Simulation summary

Formula & Space group & System & lab value & Method & Remark & Result \\
\hline
platinum nickel germanide PtNiGe2 & Pmn21 & (100) face, 5.4 Å slab & - & PBEsol & - & density of states within about 0.4 eV of the Fermi level 0.535 states/eV per atom \\
Ta2BP(11-20) surface & R-3m & 5.0 Å slab & - & PBEsol & - & work function 4.58 eV \\
α-CsPbI3 & - & - & - & r²SCAN & - & mean electron mass 0.18 m_e \\
In5NP2As2 & R3m & Se substituting for P (site 2 of 2), 12.5% Se & - & PBEsol & - & calculated gap between filled and empty levels 0.000 eV \\
CdSnSi2O7 & C2 & - & - & PBE+D3 & - & hole mass (harmonic mean over directions) 1.838 m_e \\
HfTiN2Br2 & Pmm2 & - & - & PBE+D3(BJ) & - & lattice constant a 3.456 Å; lattice constant b 4.018 Å; lattice constant c 8.448 Å; density 5.862 g/cm³; mean distance to the nearest neighbour 2.253 Å; mean distance from Ti to its 4 nearest neighbours 2.037 Å \\
Ni-Al compound Ni2Al5 & R-3m & - & - & EAM (force field) & without LO-TO splitting & top optical phonon 350 cm-1 \\
wakefieldite (YVO4) & - & - & band gap 3.8 eV & LDA & - & calculated band gap 2.85 eV \\
Ta2WSi6 & C222 & (001) surface, 13.1 Å film & - & PBE & - & work function 4.01 eV \\
SiO2 & I-4 & - & SiO2 (hexagonal quartz-like): density 2.65 g/cm³ & PBE & - & lattice constant a 8.828 Å; lattice constant c 5.069 Å; density 2.021 g/cm³; mean distance to the nearest neighbour 1.625 Å; shortest distance between two atoms 1.623 Å \\
calcium hafnium zirconium sulfide Ca2HfZrS6 & R3 & Ca_{i}^{0} center, simulation box of 30 atoms & - & PBE & - & largest shift of a host atom 0.436 Å \\
γ-TiCu(110) surface & P4/nmm & 8.8 Å slab & - & PBE & - & density of states within about 0.2 eV of the Fermi level 0.849 states/eV per atom \\